First-principles data

Within ωB97M-V/SMD//B3LYP-D4 with no outer waters, [TaO(C2H3O2)2(OH)2(H2O)]⁻ in aqueous solution (distorted octahedral, singlet, ligand bound by 2 carboxyl O; ligand, in any protonation state: acetate) is found to have an IAO-derived charge on the tantalum atom of 1.88 e, a mean intrinsic atomic orbital charge per acetate ligand of -0.61 e, an average net charge per OH⁻ ligand from IAO population analysis of -0.44 e, an IAO-derived charge of the aquo ligand of 0.03 e, an IAO-derived charge on the oxo (=O) ligand of -0.81 e and a most positive H atomic charge (IAO) of 0.403 e.